Simulation summary

Compound  Symmetry  System  Method  Remark  Result
fcc Au  -  under uniaxial strain of +1.2% in the [110] direction  DFT-r2SCAN  doubtful: the k-mesh, or the interpolation on it, may be too coarse  elastic strain energy -0.793 meV per atom; uniaxial stress σ (positive in tension) -0.596 GPa
Ru3PtNiAl5  P4mm  -  MACE-MPA-0 (machine-learned potential)  -  mean atomic volume 13 Å³/atom
TaNb2WCo8  P3m1  -  DFT-PBEsol  -  incompressibility 278 GPa
CoOF  P4_12_12  cell parameters taken from TiOF  DFT-HSE06  -  magnetic moment per atom 1.3 μ_B/atom